GaAl4B3Sb8 (Cm) | SevenNet-0 (machine-learned potential) | ΔHf 0.17 eV atom⁻¹
C4H4Cl2 (P-1) | r²SCAN+D4 (remark: doubtful: it includes the strain energy of another functional's geometry) | ΔHf -0.08 eV atom⁻¹
CoRu4Hf5 (#123) | MACE-MPA-0 (machine-learned potential) | ΔHf -0.72 eV atom⁻¹
InBa2SbO6 (#123) | DFT (PBEsol) | ΔHf -2.22 eV atom⁻¹
CuCsSe (#63) | hybrid DFT (HSE06) | ΔHf -0.89 eV atom⁻¹
Rh2MnTi (#123) | DFT (PBEsol) (remark: not the ground state) | ΔHf -0.51 eV atom⁻¹
SrHOCl (#156) | SevenNet-l3i5 (machine-learned potential) | ΔHf -2.12 eV atom⁻¹
Ga8Te5Se3 (Pm), Pm order with 19% unlike pairs | DFT-LDA (remark: doubtful: it includes the strain energy of another functional's geometry) | ΔHf -0.37 eV atom⁻¹
Ni5Ge (#65) | DFT-LDA (remark: doubtful: it includes the strain energy of another functional's geometry) | ΔHf -0.21 eV atom⁻¹
Ga2Co (#123) | hybrid DFT (HSE06) (remark: doubtful: it includes the strain energy of another functional's geometry) | ΔHf -0.12 eV atom⁻¹
CSe2 (#194) | TPSS (remark: doubtful: it includes the strain energy of another functional's geometry) | ΔHf 1.51 eV atom⁻¹
ZrSi4C5 (#160) | LAK (remark: doubtful: it includes the strain energy of another functional's geometry) | ΔHf -0.15 eV atom⁻¹